Computed values

Crystal & Space group & Method & Result & lab value \\
\hline
orthorhombic mercury(II) hydride (HgH2) & Cmc21, orthorhombic & HSE06 & calculated energy band gap 3.4 eV & - \\
orthorhombic CaEu2PbSe4 & Pmmm, orthorhombic & r2SCAN & maximum local magnetic moment 6.84 Bohr magnetons; saturation magnetisation μ_0M_s 0.00 T; absolute value of the spin polarization at EF 0.0 %; lowest energy among non-FM spin configurations, referenced to FM -2 meV per magnetic atom & - \\
orthorhombic Cu3Li3O4 & Cmmm, orthorhombic & r2SCAN linear response, Monte Carlo & T_N (linear response) 220 K & - \\
orthorhombic aluminium selenide (Al2Se3) & Pca21, orthorhombic & HSEsol & calculated energy band gap 3.5 eV & Al2Se3 (defect wurtzite, P63mc): band gap = 3.1 eV (300 K) \\
PbLaO2Cl & Cmcm & r2SCANh & calculated energy band gap 4.1 eV & - \\
PbFe2Se4 & I4/m & r2SCAN+rVV10 & total magnetic moment per atom 0.0 μB per atom & - \\
GdPt3Te4 & Pm-3n & the learned potential PET-OMATPES, at its own relaxed structure and not DFT's & MLIP-optimized volume 25.93 Å3/atom; formation energy (MLIP relaxation, no DFT) -0.609 eV per atom; E_hull (ML potential only, no DFT relaxation) 186 meV/atom & - \\
trigonal Lu2O5SrZn & P3m1, trigonal & HSEsol & average volume per atom 13 Å3/atom & - \\
ZnNiF5 & C2/c & r2SCAN+U & average volume per atom 12 Å3/atom & - \\
P2Se2S & Cmc21 & HSE06+D3 & calculated energy band gap 1.9 eV & - \\
tetragonal CaLi2O4Ti & I-42m, tetragonal & r2SCAN+U & formation energy per atom -2.9 eV per atom & - \\
tetragonal Al5Fe4Nb & P4/nmm, tetragonal & r2SCAN & D_calc 5.98 g/cm^3; signed distance to the hull of all other phases (positive above) 86 meV/atom; energy of cohesion 4.55 eV per atom & - \\